{"compound": "Nd-substituted m-phase HfO2 (P21/c) with a Nd cation fraction of 6.25% and a compensating O-vacancy fraction of 1.56%", "system": "in-plane lattice fixed to the polar phase's (001) plane at 0% biaxial strain, most stable orientation of this phase, one Hf30Nd2O63 special quasirandom structure", "method": "r2SCAN+rVV10", "Z*(Nd), mean [e]": 4.13, "Z*(Hf), mean [e]": 5.11, "Z*(O), mean [e]": -2.57}